Q: What does LDA give for Li2CdI4 in P-42m, tetragonal (+1.2% biaxial strain in the (001) plane)?
A: The lowest optical-branch frequency at the BZ center (negative for an imaginary mode) is 38.27 cm⁻¹, the mean electronic dielectric constant ε∞ is 4.137, the long-wavelength index of refraction (isotropic average) is 2.034 and the ne − no is -0.019.

Q: What does HSE06 give for Ti2Pt2NiCuAl2 in P-4m2, tetragonal?
A: The lowest optical-branch frequency at the BZ center (negative for an imaginary mode) is 30.77 cm⁻¹.

Q: What does PBEsol give for In2AlAs2P in Cm, monoclinic?
A: The speed of sound (longitudinal, polycrystalline) is 4.753 km s⁻¹, the speed of sound (shear waves, polycrystal) is 2.604 km s⁻¹ and the θD from elastic constants is 294.5 K.

Task: estimate the HSE06 result for TiIrRhCu in F-43m, cubic.
Answer: lowest optical-branch frequency at the BZ center (negative for an imaginary mode) 165.4 cm⁻¹